Computed values

Formula; System; Theory; Remark; Excess energy per surface area (mean of both faces, relative to the crystal and free H2O at 0 K) [J/m²]; Energy relative to the bulk monoclinic (P21/c) phase and free H2O at 0 K [meV per cation]
a free-standing (111) film of 5 cation layers cut from polar orthorhombic (Pca21) Hf0.5Zr0.5O2; polar axis c, Hf and Zr in alternate planes, with 3 H2O taken up on each face per 45 Å² cell; one-shot HSE06 on r2SCAN+rVV10 orbitals and geometries; "not checked against measurements; includes the effect of the field from its faces' net charge"; 0.106; 96.2